bare (100) face of TiN, reaction [C4H9S]* + Ru(acac)2(CO)2 → [C4H9S]Ru(acac)2(CO)* + CO (Ru(acac)2(CO)2 = bis(acetylacetonato)dicarbonylruthenium) at a full inhibitor layer of butanethiol (bound by BuSH → C4H9S* + ½ H2; 5.6 per nm²), less one molecule per cell,, at a gas pressure of 10 Pa, in a 1.78 nm² simulation cell by transition-state theory on r²SCAN+rVV10 (remark: not checked against measurements; a higher saddle may lie on the way; a structure isn't fully relaxed; from a constrained structure, not a true saddle; its electronic state is in doubt; the products lie above the transition state; the reference layer relaxed to a lower form; with estimated vibrations) → Arrhenius activation energy of the reaction from the adsorbed state at 250 °C 3.06 eV, log10 of the forward prefactor in s⁻¹ at 250 °C, with the adsorbed state as the initial state 9.7, log k (base 10, k in s⁻¹) for the surface reaction from the adsorbed state at 250 °C -19.8
amorphous HfO2 surface bearing 6.7 OH groups per nm², reaction [C2H5S2]* + HfCl4 → Cl* + [C2H5S2]HfCl3 at a full inhibitor layer of 1,2-ethanedithiol (bound by ethanedithiol + OH* → C2H5S2* + H2O; 3.3 per nm²), at a gas pressure of 10 Pa, in a 1.19 nm² simulation cell by transition-state theory on ωB97M-V//r²SCAN+rVV10 (remark: not checked against measurements; an unconfirmed saddle; one patch of a glass that a learned potential made; with estimated vibrations) → Arrhenius activation energy of the reaction from the adsorbed state at 250 °C 0.52 eV, log k (base 10, k in s⁻¹) for the surface reaction from the adsorbed state at 250 °C 8.1, log10 of the rate constant of the reverse reaction in s⁻¹ at 250 °C 6.5, decadic logarithm of the reaction probability per incident molecule at 250 °C 0.0